Compound	Symmetry	System	Theory	Remark	Surface energy [J m⁻²]	observed
baddeleyite (ZrO2)	-	(010)-oriented surface, 10.4 Å slab	PBE	doubtful: it includes the strain energy of another functional's geometry	2.31	ZrO2 (monoclinic, P21/c): mean surface energy 2.9 J/m² (surface enthalpy, hydrated surface, averaged over facets, calorimetry on nanoparticles)
rhombohedral LiNbO3(11-20) surface	R3c	5.1 Å slab	PBE	doubtful: it includes the strain energy of another functional's geometry	0.76	-
magnesium cadmium oxide (Mg2CdO3)	I4/mmm	(110)-oriented surface, 6.7 Å slab	PBE	doubtful: it includes the strain energy of another functional's geometry	0.44	-
tantalum tungsten nitride (TaWN2)	P3m1	(11-20)-oriented surface, 4.6 Å slab	MACE-MPA-0 (machine-learned potential)	-	1.27	-
gallium aluminum phosphide (GaAlP2)	Pmc21	(010)-oriented surface, 13.4 Å slab	PET-OMat-S (machine-learned potential)	-	0.63	-
HfTaNbC3	Imm2	(010) surface, 6.7 Å film	rev-vdW-DF2	doubtful: it includes the strain energy of another functional's geometry	1.94	-
quartz-type GeO2(0001) surface	-	9.6 Å slab	optB88-vdW	-	1.06	-
ilmenite NiTiO3(0001) surface	R-3	18.4 Å slab	PET-OMat-S (machine-learned potential)	-	1.74	-